First-principles data

| crystal | space group | case | theory | remark | mean electron mass [m_e] |
|---|---|---|---|---|---|
| TaScN₂O | P4mm | pressurized to 10 GPa | HSE12s+SOC | - | 0.28 |
| La₂Te₂S | R-3m | biaxially strained by -3% in the (0001) plane | r²SCAN+D3(BJ) | - | 0.47 |
| CsRbK2Ca4P4 | I4mm | - | PBEsol | - | 0.28 |
| Na3LiS4 | Amm2 | - | vdW-DF3-opt2 | doubtful | 0.68 |
| Cd₃Pb₃S₂Se₄ | P-3m1 | - | PBEsol | doubtful: the gap is so narrow that the bands may be inverted | 0.18 |
| CaOF | C2/m | under biaxial strain of +3.6% in the (001) plane, other dimensions fixed | PBEsol+D3(BJ)-ATM | - | 1.21 |
| PbMgSe2 | Pmc21 | on the lattice of PbCdSe2 | PBEsol | - | 0.55 |
| TiHfMg₄O₈ | P-1 | - | PBEsol | doubtful | 2.76 |
| PbPdCl₆ | R-3m | - | BEEF-vdW | doubtful: it relaxed to a cell whose proportions differ from the given one's by over 8% | 0.43 |
| Cd₄Se₃Te | Cm | biaxially strained by +1.2% in the (100) plane | mBJ | - | 0.17 |
| In₃Sc₄N₇ | I4/mmm | pressurized to 12 GPa | r2SCAN | - | 0.32 |
| CdBr₃ | C2 | - | LDA | - | 0.68 |
| CdI2-type nickel dioxide | - | +3% [0001] uniaxial strain, lateral dimensions fixed | optB86b-vdW | doubtful: it relaxed to a cell whose proportions differ from the given one's by over 8% | 0.81 |
| MoTa₂O₈ | Cmm2 | - | PBEsol | - | 0.64 |
| C₆H₄BBrO₂ | C2/c | - | r2SCAN | doubtful | 1.80 |
| TiCa₄N₄ | P-1 | uniaxially strained by -2% along [001] | PBEsol | - | 0.51 |